Within rMS-RPBEl, orthorhombic In2Al2SbAs3 in Cmmm is found to have an electronic density of states near the Fermi level (within about 0.2 eV) of 0.465 states/eV per atom. orthorhombic Mn5Co in Cmmm was studied in DFT (PBEsol) (remark: doubtful: the run may have ended in a false, metastable or unconverged electronic or spin state), where its electronic density of states near the Fermi level (within about 0.2 eV) equals 1.521 states/eV per atom. In3BN2P2 in P3m1 (at 6 GPa) was studied in r2SCAN meta-GGA, where its electronic density of states near the Fermi level (within about 0.2 eV) equals 0.079 states/eV per atom. rhombohedral Pt2Pb5 in R-3m was studied in r2SCAN meta-GGA, where its electronic density of states near the Fermi level (within about 0.2 eV) equals 0.484 states/eV per atom, its Hill-averaged shear modulus GH equals 15.44 GPa, its Hill-averaged Young's modulus equals 42.99 GPa, its elastic stiffness coefficient c11 equals 90.57 GPa, its elastic stiffness coefficient c12 equals 57.06 GPa and its elastic stiffness coefficient c13 equals 59.55 GPa. Within LAK, δ-tungsten mononitride is found to have an electronic density of states near the Fermi level (within about 0.2 eV) of 0.493 states/eV per atom and a mean Fermi velocity ⟨vF⟩ of 7.315 10⁵ m/s. Within HSE06 hybrid DFT, orthorhombic Y2Fe2In in Cmmm ((010) biaxial strain, ε = +1.6%) is found to have an electronic density of states near the Fermi level (within about 0.2 eV) of 0.514 states/eV per atom, a strain energy of 5.088 meV per atom and an average in-plane stress (tensile positive) of 2.301 GPa. Within DFT (PBEsol), orthorhombic Cd3SnSe3Te in Amm2 is found to have an electronic density of states near the Fermi level (within about 0.2 eV) of 0.172 states/eV per atom, a Hill-averaged shear modulus GH of 27.72 GPa, a Hill-averaged Young's modulus of 72.56 GPa, a polycrystalline Poisson's ratio ν (Hill average) of 0.309, a longitudinal wave velocity of the polycrystalline aggregate of 3.791 km/s and a polycrystalline shear wave velocity of 1.993 km/s. Within r2SCAN meta-GGA, tetragonal ZrTi2Si2 in P4/mbm (-1% uniaxial strain parallel to [001]) is found to have an electronic density of states near the Fermi level (within about 0.2 eV) of 0.740 states/eV per atom, a strain energy of 0.835 meV per atom and a σ (uniaxial, tension positive) of -1.436 GPa. Within vdW-DF2, monoclinic Rh2Co in C2/m is found to have an electronic density of states near the Fermi level (within about 0.2 eV) of 1.537 states/eV per atom, a spin polarization near the Fermi level of 12.34 % and a highest spin moment of any atom of 1.551 μ_B. Within optB88-vdW, rhombohedral Sn2Te3 in R-3m (biaxially strained by +3% in the (0001) plane, cell otherwise fixed) is found to have an electronic density of states near the Fermi level (within about 0.2 eV) of 0.564 states/eV per atom. Within DFT (PBEsol), trigonal Li3LuBi2 in P-3m1 is found to have an electronic density of states near the Fermi level (within about 0.2 eV) of 0.098 states/eV per atom. Within HSE06 hybrid DFT, rutile tungsten dioxide ((100) biaxial strain, ε = -1%) is found to have an electronic density of states near the Fermi level (within about 0.2 eV) of 0.141 states/eV per atom.